Simulation summary

Task: estimate the DFT (r2SCAN) result for Ca3Au4Sn2 (C2/m).
Answer: shear modulus 25.6 GPa, Young's modulus 67.8 GPa, Poisson ratio 0.32, density 8.94 g/cm³, hydrostatic bulk modulus 57.7 GPa and universal anisotropy index 0.67

Task: estimate the DFT (r2SCAN) result for CaMgPd2Ga2 (P-3m1).
Answer: shear modulus 32.1 GPa, Young's modulus 84.1 GPa, Poisson ratio 0.31, density 6.05 g/cm³, hydrostatic bulk modulus 67.8 GPa and universal anisotropy index 1.2

Task: estimate the r2SCAN+U result for BaNi2V2O8 (R-3).
Answer: shear modulus 45.3 GPa, Young's modulus 113 GPa, Poisson ratio 0.25, density 4.88 g/cm³, hydrostatic bulk modulus 64.6 GPa and universal anisotropy index 1.1

Q: What does DFT (r2SCAN) give for NbVMo4 (P4/mmm)?
A: The shear modulus is 101 GPa, the Young's modulus is 266 GPa, the Poisson ratio is 0.32, the density is 9.38 g/cm³, the hydrostatic bulk modulus is 243 GPa and the universal anisotropy index is 0.47.

Task: estimate the DFT (r2SCAN) result for PbHfS3 (Pnma).
Answer: shear modulus 20.7 GPa, Young's modulus 51.1 GPa, Poisson ratio 0.24, density 6.59 g/cm³, hydrostatic bulk modulus 29.9 GPa and universal anisotropy index 1.2
In the lab, PbHfS3 (Pnma) shows a density of 6.84 g/cm³ (orthorhombic, X-ray density).

Q: What does DFT (r2SCAN) give for Mg2PtCu (Fm-3m)?
A: The shear modulus is 36.8 GPa, the Young's modulus is 98.7 GPa, the Poisson ratio is 0.34, the density is 8.33 g/cm³, the hydrostatic bulk modulus is 105 GPa and the universal anisotropy index is 5.7.

Q: What does DFT (r2SCAN) give for La2IrGe2 (C2/m)?
A: The shear modulus is 31.5 GPa, the Young's modulus is 83.5 GPa, the Poisson ratio is 0.33, the density is 8.56 g/cm³, the hydrostatic bulk modulus is 78.5 GPa and the universal anisotropy index is 0.66.

Task: estimate the r2SCAN+rVV10 result for CoCrSe4 (P2/m).
Answer: shear modulus 21.2 GPa, Young's modulus 56.3 GPa, Poisson ratio 0.33, density 6.20 g/cm³, hydrostatic bulk modulus 50.4 GPa and universal anisotropy index 1.7